Computed values

With PBE0, we obtain for ordered Cd0.25Zn0.75Te (R3m, No. 160) (ε_[11-20] = +3%, uniaxial) a calculated minimum direct band gap of 2.455 eV. With LDA, we obtain for Ga2At3 (I41/amd, No. 141) (biaxial ε_∥ = -0.75%, (110) plane) a lowest Γ-point phonon frequency excluding acoustic modes (imaginary reported as negative) of -35.72 cm⁻¹.